DFT results

compound	symmetry	case	functional	remark	magnetic moment per atom [μ_B/atom]
orthorhombic PtNiCo<sub>2</sub>Nb<sub>2</sub>Si<sub>4</sub>	C222, No. 21	-	PBE	-	0.04
rhombohedral CuCrS<sub>2</sub> (copper chromium disulfide)	R3m, No. 160	-	PBE+U	-	0.75
tetragonal FeMnNi<sub>2</sub>(110) surface	P4/mmm, No. 123	t<sub>film</sub> = 5.6 Å	PBE	doubtful	1.99
cubic Ni<sub>2</sub>CuO<sub>4</sub>	Fd-3m, No. 227	-	PBE	-	0.13
rhombohedral CoRh	R-3m, No. 166	-	PBEsol	-	1.14
FeV	-	(110) surface slab, slab thickness of about 10 Å	PBEsol	doubtful	0.18
VSi<sub>2</sub> (vanadium disilicide)	-	(0001) surface slab, slab thickness of about 8 Å	PBEsol	-	0.21
orthorhombic NiMgF<sub>4</sub>	Cmmm, No. 65	-	LDA+U	-	0.33
Hf2CrN3	P-3m1	-	PBE	-	0.32
TiVO4	Cm	-	LDA	-	0.17
orthorhombic Al<sub>6</sub>CuPtNi<sub>2</sub>Co<sub>2</sub>	Pmm2, No. 25	-	PBE	-	0.07
Na4RuIrO6	C2	-	MS2	-	0.25
MnFeB2	Pmn21	(100) surface, 7.4 Å film	PBEsol	-	0.78
Pd2Ni5	C2/m	-	revPBE	-	0.56
cubic TlMoCs<sub>2</sub>F<sub>6</sub>	Fm-3m, No. 225	-	LDA	-	0.30
monoclinic Ni<sub>2</sub>Pd<sub>2</sub>PtFe(100) surface	C2, No. 5	t<sub>film</sub> = 4.3 Å	PBE	-	0.92
tetragonal VNbO<sub>4</sub>(110) surface	I4<sub>1</sub>md, No. 109	t<sub>film</sub> = 4.7 Å	PBEsol	-	0.33
trigonal WTiNaO<sub>4</sub>	P3m1, No. 156	nanosheet, number of layers: 1	LDA	-	0.08
hexagonal Gd2O3	P-3m1	(0001) surface, 11.7 Å film	r2SCAN	-	2.80
monoclinic ordered CrTiHf<sub>0.5</sub>Zr<sub>0.5</sub>N<sub>3</sub>	C2, No. 5	-	r2SCAN	-	0.37
Co	-	(111) film, about 14 Å thick, with Ni for the outermost Co	PBE	-	1.37
B2 CoBe(110) surface	-	t<sub>film</sub> = 3.6 Å	rSCAN	-	0.65
alpha-molybdenum trichloride	-	nanosheet, N = 2 layers	LDA	-	0.00
L12 Fe<sub>3</sub>Ge(111) surface	-	t<sub>film</sub> = 10.5 Å	PBE	-	1.67